First-principles data

SiO2(101) (α-cristobalite, 4.9 Si–CH3 nm⁻²), surface Si atom (bonded to 3 O, and to Cl of the adsorbate; 2.3 Å below the adsorbate-free surface's top heavy atom) beside reacted Cl2 (split into CH3Cl (with CH3 from the slab, with no bond to the surface) and Cl (on Si)), adsorption density 0.61 nm⁻²; r²SCAN on r²SCAN+rVV10 geometries (remark: other products may be lower); net Bader charge of the silicon atom in the ground state: 3.17 e; Bader atomic charge q(Si) in the core-hole final state, hole charge counted: 3.25 e